When the recoil ejection of SiO(CH3) from the surface of α-cristobalite SiO2(101) with 4.9 OCH3 per nm² (kick along the outward normal to the group SiO(CH3) as a whole, which has 3 Si-O bonds to the surface and whose Si lies 3.33 Å below the highest atom, 1.63 nm² cell at 0 K) is calculated with DFT (r2SCAN), the mean length of its Si-O bonds to the surface (before the kick) is 1.62 Å, the Si-O bond length within the group (before the kick) is 1.61 Å, the C-O bond length within the group (before the kick) is 1.43 Å, the mean C-H bond length within the group (before the kick) is 1.09 Å, the total Bader charge of the group (before the kick) is 2.44 e and the Bader charge of the kicked Si (before the kick) is 3.23 e.